Simulation summary

crystal & space group & case & functional & result \\
\hline
Cu₂HgSnSeTe₃ & Cm, No. 8 & arsenic incorporated on the selenium sublattice (As_Se), 1 in every 4 substituted & DFT-r2SCAN & unit-cell parameter a 8.697 Å; cell parameter along the b axis 8.676 Å; c-axis lattice parameter 7.453 Å; ⟨d⟩ from the doped site to its 4 NNs 2.469 Å; volume change per atom -0.404 % \\
SnGeSi₄ & P3m1, No. 156 & gallium incorporated on the tin sublattice (Ga_Sn) (next to 1 Ge and 3 Si), 1 in every 6 substituted & DFT-r2SCAN & unit-cell parameter a 3.972 Å; c-axis lattice parameter 19.69 Å; ⟨d⟩ from the doped site to its 4 NNs 2.388 Å; volume change per atom -1.532 % \\
wolframite-type InVO4 & P2/c & Hg substituting for In, 1 in 4 & DFT-r2SCAN & unit-cell parameter a 4.766 Å; cell parameter along the b axis 5.690 Å; c-axis lattice parameter 4.966 Å; ⟨d⟩ from the doped site to its 6 NNs 2.274 Å; volume change per atom 2.120 % \\
rock-salt ZrN & Fm-3m & Ca substituting for Zr, 1 in 27 & DFT-r2SCAN & unit-cell parameter a 4.593 Å; ⟨d⟩ from the doped site to its 6 NNs 2.362 Å; volume change per atom 0.475 % \\